Computed values

r2SCAN run on amorphous InGaZnO4 cooled from the melt at 3 K/ps, Ga atom (bonded to 4 O; 2.96 Å from the defect) at an O vacancy holding one H (charge -1; as H on metal; the missing O was bonded to 1 Ga and 2 Zn; nearest metals Ga at 1.8 Å, Zn at 2.0 Å, Zn at 2.7 Å, Ga at 3.0 Å and Ga at 3.3 Å) (remark: not checked against measurements; a learned potential made the glass; metals trap two of the electrons, and in HSE06 such forms are almost never as stable as charge +1; includes a lasting rearrangement of the glass; without the cell's charged background, about 0.2 eV higher per unit of positive charge; with the core hole its sign may differ) finished: initial-state Ga 1s binding-energy shift (relative to its element's mean in the defect-free film) = -0.44 eV, initial-state Ga 1s binding-energy shift (relative to the same atom without the defect) = -0.48 eV